orthorhombic SnSi3C2Ge2 (Pmm2, orthorhombic), +2.4% biaxial strain in the (001) plane, other dimensions held
functional: GFN1-xTB (tight binding)
density of states within about 0.2 eV of the Fermi level: 0.188 states/eV per atom
energy relative to the unstrained cell: 15.23 meV/atom
mean in-plane stress, positive in tension: 5.642 GPa

orthorhombic NbAsF (Cmmm, orthorhombic)
functional: PBEsol
density of states within about 0.2 eV of the Fermi level: 0.574 states/eV per atom

Ta (Fm-3m)
functional: r2SCAN
density of states within about 0.2 eV of the Fermi level: 1.150 states/eV per atom
mean Fermi velocity: 5.753 10⁵ m/s

trigonal RuCoNiSi6 (P3m1, trigonal), +1.5% biaxial strain in the (10-10) plane
functional: PBEsol
density of states within about 0.2 eV of the Fermi level: 0.377 states/eV per atom
energy relative to the unstrained cell: 3.551 meV/atom
mean in-plane stress, positive in tension: 2.944 GPa

hexagonal tantalum phosphide (P-6m2, hexagonal)
functional: SCAN
density of states within about 0.2 eV of the Fermi level: 0.142 states/eV per atom

monoclinic TiPt3Si3Ge (Pm, monoclinic), -2% uniaxial strain along [010]
functional: PBE
density of states within about 0.2 eV of the Fermi level: 0.579 states/eV per atom
energy relative to the unstrained cell: 2.287 meV/atom
uniaxial stress, positive in tension: -2.132 GPa

trigonal Li3Ag3PAs (P3m1, trigonal), +1% uniaxial strain along [0001]
functional: RPBE
density of states within about 0.2 eV of the Fermi level: 0.042 states/eV per atom

trigonal Cu2CdSnO4 (P-3m1, trigonal)
functional: PBEsol+D3(BJ)
density of states within about 0.2 eV of the Fermi level: 0.550 states/eV per atom
largest spin moment on one atom: 0.000 μB